Simulation summary

When Ge2Pt2Sr(102) surface (I4/mmm) is calculated with r²SCAN, the work function is 3.48 eV.
Experimentally, Se2W (P63/mmc) has a band gap of 1.2 eV (n-type). When 2H-Se2W is calculated with HSE06, the calculated band gap is 1.61 eV.
When Br4Cl2GeHf (P1) is calculated with r²SCAN, the density is 4.17 g/cm³, the energy above competing phases is 11 meV/atom and the cohesive energy is 3.65 eV/atom.
We ran Boltzmann equation in r²SCAN on AuCuTe4W (P-42c) (temperature: 300) and found that its mean lattice thermal conductivity at 300 K by the Boltzmann equation in r2SCAN is 1.65 W/(m K), its lattice thermal conductivity in its worst direction at 300 K by the Boltzmann equation in r2SCAN is 1.38 W/(m K), its ratio of the best direction's lattice thermal conductivity to the worst's at 300 K by the Boltzmann equation in r2SCAN is 1.57, its mean width of the phonons, as a share of their frequency, at 300 K by the Boltzmann equation in r2SCAN is 2.05 % and its share of the lattice thermal conductivity that is tunnelling between modes at 300 K by the Boltzmann equation in r2SCAN is 3.43 %.
When Au5In3La3Rh (P3m1) is calculated with r²SCAN, the formation energy is -0.73 eV/atom.
When As7LiNa6S14Sc14 (R-3) is calculated with r²SCAN, the volume is 20.4 Å³/atom.
When HfMg4S6 (C2/m) (temperature: 300) is calculated with Boltzmann equation in PET-MAD, on a structure that the potential relaxed and DFT didn't, the mean lattice thermal conductivity at 300 K by the Boltzmann equation in a learned potential is 2.98 W/(m K), the lattice thermal conductivity in its best direction at 300 K by the Boltzmann equation in a learned potential is 3.42 W/(m K), the lattice thermal conductivity in its worst direction at 300 K by the Boltzmann equation in a learned potential is 2.49 W/(m K), the ratio of the best direction's lattice thermal conductivity to the worst's at 300 K by the Boltzmann equation in a learned potential is 1.37, the mean lattice thermal conductivity with one isotope of each element at 300 K by the Boltzmann equation in a learned potential is 3.01 W/(m K) and the mean width of the phonons, as a share of their frequency, at 300 K by the Boltzmann equation in a learned potential is 2.50 %.
When GaNi3Te2 (R3m) is calculated with r²SCAN, the phonon-limited resistivity at 300 K is 21.9 μΩ cm.
When the (-111) surface of AlNbO3 (P-1) is calculated with r²SCAN, the surface energy is 1.01 J/m2.
When PtS2 (P-3m1) (bands: hse06, direction: fastest, kelvin: 300, field: 100, length: 50, screening: 0.058) is calculated with ensemble Monte Carlo (on r²SCAN's valleys corrected by HSE06, with an input set by hand) (remark: with an input chosen by hand, with couplings borrowed from higher states), the maximum drift velocity of electrons is 0.82 10⁷ cm/s, the field at which electrons reach 90% of their maximum velocity is 130 kV/cm, the fall of the electrons' velocity between the field of its maximum and twice that field is 8 %, the drift velocity of electrons at 100 kV/cm is 0.68 10⁷ cm/s, the mean energy of electrons at 100 kV/cm is 0.066 eV and the mean velocity of electrons over their first 50 nm at 100 kV/cm is 0.66 10⁷ cm/s.
When Si2ON2 (Cmc21) is calculated with HSE06, the calculated band gap is 6.68 eV.
We ran an optimally tuned hybrid with spin-orbit coupling on AgAsGa2P4 (I-42m) and found that its calculated band gap is 1.35 eV.
When the (001) surface of BaPtSi3 (I4mm) is calculated with r²SCAN, the surface energy is 0.96 J/m2.
When Pd5AuGe (P4/mmm) is calculated with r²SCAN, the formation energy is -0.28 eV/atom.
When CCa2Mg2N4 (R-3m) is calculated with HSE06, the volume is 13.5 Å³/atom.
When BaLa2MnS4Te (I4/mcm) is calculated with r²SCAN, the volume is 26.7 Å³/atom.